We ran r2SCAN meta-GGA on trigonal Mo2RhCsO8 (P-3m1) and found that its E_f is -1.92 eV per atom. When rhombohedral PuPbRb2O6 (R-3m) is calculated with r2SCAN meta-GGA, the E_f is -1.99 eV per atom. When orthorhombic Zn6PtIr (Fmmm) is calculated with r2SCAN meta-GGA, the E_f is -0.26 eV per atom. We ran r2SCAN+U on maricite-type MnNaPO4 and found that its E_f is -2.48 eV per atom. When tetragonal Al2NiCr (P4/mmm) is calculated with r2SCAN meta-GGA, the E_f is -0.36 eV per atom. When monoclinic C9H4BrNS3 (C2/c) is calculated with r2SCAN+rVV10, the E_f is 0.20 eV per atom. We ran r2SCAN meta-GGA on monoclinic GaMg2As (Cm) and found that its E_f is -0.46 eV per atom. We ran r2SCAN+rVV10 on monoclinic Tm2NdRb3Te6 (C2/m) and found that its E_f is -1.63 eV per atom. When orthorhombic IrNiY2 (Amm2) is calculated with r2SCAN meta-GGA, the E_f is -0.65 eV per atom. When hexagonal InMgGe (P-62m) is calculated with r2SCAN meta-GGA, the E_f is -0.07 eV per atom. We ran r2SCAN meta-GGA on tetragonal InTc2Hf3 (P4/mmm) and found that its E_f is -0.51 eV per atom. We ran r2SCAN meta-GGA on orthorhombic PdIrRh (Pmmn) and found that its E_f is 0.03 eV per atom. When orthorhombic Zn3CuSc2 (Pmm2) is calculated with r2SCAN meta-GGA, the E_f is -0.36 eV per atom. When MnRh6In5 (Cmmm) is calculated with r2SCAN meta-GGA, the E_f is -0.53 eV per atom. When triclinic SrK2AsS4 (P1) is calculated with r2SCAN+rVV10, the E_f is -1.27 eV per atom. We ran r2SCAN+U on FeSnF4 (C2/c) and found that its E_f is -2.46 eV per atom. We ran r2SCAN meta-GGA on hexagonal ReLa3O6Cl3 (P63/m) and found that its E_f is -3.00 eV per atom. When orthorhombic Pd4Ba3Ge4 (Immm) is calculated with r2SCAN meta-GGA, the E_f is -0.72 eV per atom. We ran r2SCAN meta-GGA on Hf3AlC2 MAX phase (P63/mmc) and found that its E_f is -0.90 eV per atom. When monoclinic Ta2ZnO6 (C2/m) is calculated with r2SCAN meta-GGA, the E_f is -2.72 eV per atom. When cubic Pt4CeCa (F-43m) is calculated with r2SCAN meta-GGA, the E_f is -1.09 eV per atom. When TaHSeS (R3m) is calculated with r2SCAN+rVV10, the E_f is -0.94 eV per atom. We ran r2SCAN meta-GGA on orthorhombic SnFe2Y6 (Immm) and found that its E_f is -0.19 eV per atom. We ran r2SCAN meta-GGA on CsPb(CO3)2 (C2/c) and found that its E_f is -1.49 eV per atom. We ran r2SCAN meta-GGA on tetragonal ZnRh3Mg4 (I4/mmm) and found that its E_f is -0.45 eV per atom. We ran r2SCAN meta-GGA on trigonal CsPaAs2O8 (P-3m1) and found that its E_f is -2.22 eV per atom. We ran r2SCAN meta-GGA on tetragonal InZn4Rh5 (P4/mmm) and found that its E_f is -0.46 eV per atom. When Y8C4O3 (C2/m) is calculated with r2SCAN meta-GGA, the E_f is -1.61 eV per atom. We ran r2SCAN meta-GGA on tetragonal InScLa2 (P4/mmm) and found that its E_f is -0.32 eV per atom. We ran r2SCAN meta-GGA on monoclinic Ru2BaNaO8 (C2/m) and found that its E_f is -1.44 eV per atom. When monoclinic Pt2Ni3Si2 (C2/m) is calculated with r2SCAN meta-GGA, the E_f is -0.52 eV per atom. When monoclinic InZrHf4 (C2/m) is calculated with r2SCAN meta-GGA, the E_f is -0.07 eV per atom.